With r2SCAN, we obtain for W on Mo's site in a stack of monoclinic HfO2(010) between Mo(110) electrodes with 5.6 more O per nm² (interface 1, electrode-side interfacial plane, coordination 9 Mo + 2 O, 9.4×10^13 cm^-2) (remark: one site in one model; only its sign was checked against measurements) a ΔSBH for electrons (positive = increase in effective work function) of -0.02 eV.